Calculated properties

crystal  case  functional  remark  result
Ce-doped m-HfO2 (P21/c), 6.25 cat% Ce  on a (111) polar-phase template at -2% epitaxial strain, in its own energetically favored orientation, one Hf30Ce2O64 quasirandom configuration  r2SCAN+rVV10  not checked against measurements; the monoclinic phase is strongly distorted  calculated band gap (counting any defect levels) 2.56 eV
polar orthorhombic (Pca21) HfO2 with Ca on 3.12% of the cation sites and compensating vacancies on 1.56% of the O sites  (111) film, εxx = εyy = +3%, single SQS cell (Hf31CaO63), lowest unconstrained switching pathway found, 32 f.u. switched  HSE06 on r2SCAN+rVV10 geometries  -  calculated band gap (at the transition state) 5.67 eV
wurtzite GaN co-doped with Ca (4.17% of cation sites) and Hf (4.17% of cation sites)  stress-free, single Ga44Ca2Hf2N48 special quasirandom structure, collective polarization reversal through the hexagonal-BN-like intermediate  HSE06 on r2SCAN+rVV10 geometries  -  calculated band gap (at the transition state) 2.61 eV
polar Pca2₁ HfO2 with cation-site fractions of 6.25% Sc and 6.25% Ta  stress-free, single Hf28Sc2Ta2O64 special quasirandom structure, collective polarization reversal through the Pbcm intermediate with oxygen crossing the cation planes  HSE06 on r2SCAN+rVV10 geometries  -  calculated band gap (at the transition state) 5.29 eV
polar orthorhombic (Pca21) HfO2 with Mg on 3.12% of the cation sites and compensating vacancies on 1.56% of the O sites  on a (001) polar-phase template at -1% epitaxial strain, in its own energetically favored orientation, one Hf31MgO63 quasirandom configuration  r2SCAN+rVV10  not checked against measurements  calculated band gap (counting any defect levels) 4.21 eV
La-doped wurtzite Al0.75Sc0.25N with La on 8.33% of cation sites  σ = 0, single SQS configuration, Al32Sc12La4N48  HSE06  this method missed its lab check  calculated band gap (counting any defect levels) 3.83 eV
N/F-substituted BaTiO3 in the perovskite structure (1 O-site N and 1 O-site F per 8 f.u.)  most stable configuration found, cell and ions fully relaxed, Cm symmetry  HSE06 on r2SCAN+rVV10 geometries  not checked against measurements  calculated band gap 3.31 eV
polar o-phase (Pca21) Hf0.75Zr0.25O2 containing uncompensated O vacancies at a site concentration of 4.69%  σ = 0, single SQS configuration, Hf24Zr8O61  HSE06  not checked against measurements  calculated band gap (counting any defect levels) 1.69 eV
Sn-doped tetragonal ZrO2 (P42/nmc) with 12.5% of the cation sites substituted  σ = 0, single SQS configuration, Zr28Sn4O64  r2SCAN+rVV10  not checked against measurements  calculated band gap (counting any defect levels) 4.40 eV
polar orthorhombic (Pca21) Hf0.5Zr0.5O2 with Al on 6.25% of the cation sites and compensating vacancies on 1.56% of the O sites  (111) film, εxx = εyy = -2%, single SQS cell (Hf15Zr15Al2O63), lowest unconstrained switching pathway found, 32 f.u. switched  HSE06 on r2SCAN+rVV10 geometries  the polar phase is strongly distorted  calculated band gap (at the transition state) 5.40 eV
In-doped rocksalt AlN with 41.7% of the cation sites substituted  σ = 0, single SQS configuration, Al28In20N48  r2SCAN+rVV10  the same calculation in HSE06 missed its lab check  calculated band gap (counting any defect levels) 2.61 eV
polar orthorhombic (Pca21) Hf0.5Zr0.5O2 with Ga on 6.25% of the cation sites and compensating vacancies on 1.56% of the O sites  (001) thin film under +1% biaxial strain, one quasirandom Hf15Zr15Ga2O63 supercell  HSE06 on r2SCAN+rVV10 geometries  not checked against measurements  calculated band gap (counting any defect levels) 5.08 eV
polar orthorhombic (Pca21) Hf0.5Zr0.5O2 with Al on 12.5% of the cation sites and compensating vacancies on 3.12% of the O sites  (111) thin film under 0% biaxial strain, one quasirandom Hf14Zr14Al4O62 supercell  HSE06 on r2SCAN+rVV10 geometries  not checked against measurements; the polar phase is strongly distorted; a more distorted form of the stress-free polar phase is lower  calculated band gap (counting any defect levels) 4.94 eV
polar orthorhombic (Pca21) ZrO2 with Sc on 6.25% of the cation sites and compensating vacancies on 1.56% of the O sites  (111) thin film under +3% biaxial strain, one quasirandom Zr30Sc2O63 supercell  r2SCAN+rVV10  not checked against measurements; the polar phase is strongly distorted  calculated band gap (counting any defect levels) 3.94 eV
rock salt AlN with Lu on 33.3% of the cation sites  stress-free, one quasi-random Al32Lu16N48 cell  HSE06 on r2SCAN+rVV10 geometries  this method missed its lab check  calculated band gap (counting any defect levels) 2.65 eV
titanium-doped ZrO2 in the polar Pca2_1 phase, Ti on 6.25% of cation sites  (111) thin film under -3% biaxial strain, one quasirandom Zr30Ti2O64 supercell  PBEsol  not checked against measurements  calculated band gap (counting any defect levels) 3.10 eV